Calculated properties

Within DD-PBE0 on HSE06 geometries, a pair made of interstitial nitrogen and a silicon atom occupying an aluminum lattice site (N$_\text{i}$–Si$_\text{Al}$) in aluminum nitride (AlN) (charge -1, spin 1/2, about C1 symmetry, nucleus: Al with 4 N at 1.86 to 1.90 Å, 4.98 Å from the atom with the most spin) (remark: this charge is never the stable one; the isotropic part lacks core polarization) is found to have a ²⁷Al Fermi contact coupling A$_{iso}$ of 25.6 MHz and a ²⁷Al anisotropic hyperfine constant b (A∥ = a + 2b) of 1.05 MHz. Within DD-PBE0 on HSE06 geometries, Ge on Al's site next to Zr on Al's site in α-Al2O3 (R-3c) (charge -1, spin 1/2, about C3 symmetry, nucleus: Al with 6 O at 1.85 to 1.98 Å, 4.75 Å from the atom with the most spin, mean of 3 alike) (remark: the isotropic part lacks core polarization) is found to have a ²⁷Al Fermi contact coupling A$_{iso}$ of 4.31 MHz and a ²⁷Al anisotropic hyperfine constant b (A∥ = a + 2b) of 0.33 MHz.